Calculated properties

With PBE0@PBE, we obtain for a thin film exposing the (11-20) face of lanthanum lutetium oxide (LaLuO3) (about 8 Å thick (on the ordered crystal's own axes)) a calculated smallest direct gap of 5.375 eV.
Calculations on a (001) slab of MoW (Pmmm, #47) (15.6 Å film) with PBEsol yield a mean distance to the closest neighbouring atom of 2.678 Å, a vertical distance between the film's topmost and bottommost nuclei of 13.22 Å and a shortest interatomic distance of 2.633 Å.
Calculations on Ga4In2Se3S3 (Cm, #8) with LDA (remark: doubtful: it includes the strain energy of another functional's geometry) yield a formation energy per atom of -0.58 eV atom⁻¹.
Calculations on a two-dimensional crystal of MgSbSe3 with PBE yield an electron affinity χ of 4.89 eV.
With r²SCAN, we obtain for a (100) slab of ZrHfN (Cmmm, #65) (11.2 Å film) a work function φ of 3.58 eV.
Calculations on a sheet of LiC12 (P6/mmm) (2 layers) with PBE+D3(BJ) yield a mean distance to the closest neighbouring atom of 1.500 Å, a vertical distance between the top and bottom atoms of 10.71 Å and a mean interlayer distance of 7.007 Å.
With PBE, we obtain for Mg2Zn2Cd2SSe5 (P3m1) a formation energy per atom of -0.84 eV atom⁻¹.
Calculations on substitutional P in alpha-germanium (1 in 32) with PBEsol yield an a-axis lattice constant of 5.688 Å, an average distance from the dopant site to its 4 nearest neighbors of 2.428 Å and a relative change in volume per atom of 0.019 %.
Calculations on a neutral missing Mo atom in MoWSe4 (P-6m2, #187) (24-atom cell) with PBE+D3(BJ) yield an average nearest-neighbor outward relaxation at the defect site of -0.069 Å and a largest displacement magnitude among host-lattice atoms of 0.069 Å.
With GFN1-xTB (tight binding), we obtain for CSi3 (C2/m, #12) an atomic volume of 16.5 A^3/atom.
Calculations on a (001) film of SrS (about 12 Å thick, with Ba for the outermost Sr) with GLLB-SC yield a calculated smallest direct gap of 4.435 eV.
With LDA, we obtain for 1T-titanium(IV) selenide a DOS within ~0.2 eV of E_F of 0.322 states/eV per atom and a Fermi-surface average of v_F of 3.900 10⁵ m/s.
Calculations on a (110) slab of alpha-BiLi (14.1 Å film) with AM05 yield a DOS within ~0.2 eV of E_F of 0.458 states/eV per atom.
Calculations on the (110) surface of MgO (Fm-3m) (10.4 Å film) with r²SCAN yield an ionization potential of 4.83 eV. Experimentally, MgO (Fm-3m) has an ionisation energy of 6.7 eV (MIES).
With PET-OMAD-S (machine-learned potential), we obtain for L12 Ag3Au (Pm-3m) an arithmetic mean of the Voigt and Reuss shear moduli of 41.59 GPa, a polycrystalline Young's modulus (Hill) of 112.1 GPa and a mixing energy relative to Ag and Au in the Fm-3m structure of -40.57 meV atom⁻¹.
With PBE, we obtain for a (110) slab of CsCl-type cobalt monoaluminide (8.0 Å film) a specific surface energy of 2.17 J m⁻².
With PBE, we obtain for In substituting for Ga in a sheet of NiGa2S4 (1 in 8) (remark: not the ground state) a substitution energy of 0.49 eV.
With PBEsol, we obtain for a neutral missing Ru atom (site 2 of 2) in Ru6MoW (P-6m2, #187) (24-atom cell) a DOS within ~0.4 eV of E_F of 0.978 states/eV per atom.
With PBEsol+D3, we obtain for a (11-20) slab of Zn3Hg2S4Se (R3m, #160) (4.0 Å film) a calculated band-gap energy of 2.32 eV.
With r²SCAN, we obtain for Sn2GeSi (R3m, #160) (remark: doubtful: the gap is so narrow that the bands may be inverted) a m_h* (harmonic average over directions) of 0.043 m₀.
With WC, we obtain for a (001) slab of TiGeSi (C2/c, #15) (4.3 Å film) a DOS within ~0.2 eV of E_F of 0.754 states/eV per atom.
Calculations on a neutral missing Na atom in Cu2Na (Fd-3m, #227) (48-atom cell) with PBEsol yield a DOS within ~0.4 eV of E_F of 0.271 states/eV per atom.
Calculations on Mg2ZnO3 (C2/m) with rigid-ion Morse (force field) yield an atomic volume of 9.4 A^3/atom.
Calculations on a C-for-N substitution (site 1 of 2) in beta-trigermanium tetranitride (1 in 16) with PBE yield an a-axis lattice constant of 8.137 Å, a length of lattice vector c of 3.127 Å, an average distance from the dopant site to its 3 nearest neighbors of 1.905 Å and a relative change in volume per atom of 1.104 %.